crystal	symmetry	case	functional	remark	result
monoclinic Sr2W3O8	C2/m	-2.4% biaxial strain in the (010) plane	DFT (r2SCAN)	doubtful	total energy per atom referenced to zero strain 15.49 meV atom⁻¹
rhombohedral CuInSn2O6	R3	+1% uniaxial strain along [11-20]	DFT (r2SCAN)	-	total energy per atom referenced to zero strain 0.694 meV atom⁻¹; axial stress under uniaxial loading (tensile positive) 1.960 GPa
triclinic C6H14AgN4O12	P-1	+2% biaxial strain in the (001) plane	r2SCAN+D3(BJ)	-	total energy per atom referenced to zero strain 0.962 meV atom⁻¹; average of the two in-plane principal stresses (tension taken as positive) 0.847 GPa
tetragonal VCo6Ge	P4/mmm	-1.5% biaxial strain in the (001) plane	PET-OMat-S (machine-learned potential)	-	total energy per atom referenced to zero strain 3.292 meV atom⁻¹; average of the two in-plane principal stresses (tension taken as positive) -3.241 GPa
rhombohedral Pt2Cu3Ga2	R3m	+3% uniaxial strain along [0001]	PET-OMat-S (machine-learned potential)	-	total energy per atom referenced to zero strain 6.615 meV atom⁻¹; axial stress under uniaxial loading (tensile positive) 4.910 GPa
tetragonal La2Pd4Al3Si	P-4m2	+0.8% biaxial strain in the (100) plane	DFT (r2SCAN)	-	total energy per atom referenced to zero strain 1.097 meV atom⁻¹; average of the two in-plane principal stresses (tension taken as positive) 1.284 GPa
monoclinic TaAs2	C2/m	+0.75% shear strain between [010] and [001]	PET-OMat-S (machine-learned potential)	-	total energy per atom referenced to zero strain 0.298 meV atom⁻¹; shear stress component 0.672 GPa
monoclinic In4AlAs5	Cm	-0.75% biaxial strain in the (100) plane	MACE-MPA-0 (machine-learned potential)	-	total energy per atom referenced to zero strain 0.934 meV atom⁻¹; average of the two in-plane principal stresses (tension taken as positive) -0.707 GPa
antiperovskite Sr3GeO	Pnma	-2.4% uniaxial strain along [010]	DFT (r2SCAN)	-	total energy per atom referenced to zero strain 4.521 meV atom⁻¹; axial stress under uniaxial loading (tensile positive) -2.311 GPa
hexagonal YZnAl	P63/mmc	-1.2% biaxial strain in the (0001) plane	DFT (PBEsol)	-	total energy per atom referenced to zero strain 2.692 meV atom⁻¹; average of the two in-plane principal stresses (tension taken as positive) -1.935 GPa
Sn2As2Te5	P-3m1	-1% biaxial strain in the (0001) plane	r2SCAN+rVV10	-	total energy per atom referenced to zero strain 1.543 meV atom⁻¹; average of the two in-plane principal stresses (tension taken as positive) -0.827 GPa
orthorhombic Ba2CdAs2	Ibam	+1.5% shear strain between [001] and [010]	DFT (r2SCAN)	-	total energy per atom referenced to zero strain 0.350 meV atom⁻¹; shear stress component 0.228 GPa
tetragonal Au3AgIn3Sb2	I-4m2	-3% biaxial strain in the (110) plane	DFT (PBEsol)	doubtful	total energy per atom referenced to zero strain 8.761 meV atom⁻¹
tetragonal Au5Zn3	P4/mmm	+1.5% biaxial strain in the (001) plane	PET-MAD-S 1.6 (machine-learned potential)	-	total energy per atom referenced to zero strain 1.221 meV atom⁻¹; average of the two in-plane principal stresses (tension taken as positive) 0.844 GPa
monoclinic Sr4CuAg3Zn2	Cm	+2% biaxial strain in the (001) plane, other dimensions held	PET-OMat-S (machine-learned potential)	-	total energy per atom referenced to zero strain 4.136 meV atom⁻¹; average of the two in-plane principal stresses (tension taken as positive) 1.185 GPa
Pb5GeO8	P-1	-2% biaxial strain in the (001) plane	rev-vdW-DF2	-	total energy per atom referenced to zero strain 5.910 meV atom⁻¹; average of the two in-plane principal stresses (tension taken as positive) -2.799 GPa
orthorhombic Ni3Cu2Ga	Cmmm	+2% uniaxial strain along [001]	MACE-MPA-0 (machine-learned potential)	-	total energy per atom referenced to zero strain 1.197 meV atom⁻¹; axial stress under uniaxial loading (tensile positive) 1.687 GPa
rhombohedral Ba2PtNi3	R-3m	-1% uniaxial strain along [0001]	PET-OMat-S (machine-learned potential)	-	total energy per atom referenced to zero strain 0.526 meV atom⁻¹; axial stress under uniaxial loading (tensile positive) -0.887 GPa
atokite (Pd3Sn)	-	-1% biaxial strain in the (001) plane	hybrid DFT (HSE06)	-	total energy per atom referenced to zero strain 0.492 meV atom⁻¹; average of the two in-plane principal stresses (tension taken as positive) -1.522 GPa
CaBi2O6	P-31m	+0.5% biaxial strain in the (10-10) plane	DFT (r2SCAN)	-	total energy per atom referenced to zero strain 0.190 meV atom⁻¹; average of the two in-plane principal stresses (tension taken as positive) 0.673 GPa
rhombohedral Hg5SSeTe3	R3m	+1.6% biaxial strain in the (0001) plane, other dimensions held	DFT (PBEsol)	-	total energy per atom referenced to zero strain 4.936 meV atom⁻¹; average of the two in-plane principal stresses (tension taken as positive) 1.534 GPa
Ba4Ta2O9	P63/m	+2.4% uniaxial strain along [1-100]	PET-MAD-S 1.6 (machine-learned potential)	-	total energy per atom referenced to zero strain 2.977 meV atom⁻¹; axial stress under uniaxial loading (tensile positive) 2.221 GPa
tetragonal Pb4STe3	P4/mmm	+2% uniaxial strain along [001]	DFT (PBEsol)	-	total energy per atom referenced to zero strain 4.648 meV atom⁻¹; axial stress under uniaxial loading (tensile positive) 2.272 GPa
monoclinic BaSrNi2Sn2	Cm	+0.75% biaxial strain in the (001) plane	PET-MAD-S 1.6 (machine-learned potential)	-	total energy per atom referenced to zero strain 0.688 meV atom⁻¹; average of the two in-plane principal stresses (tension taken as positive) 0.553 GPa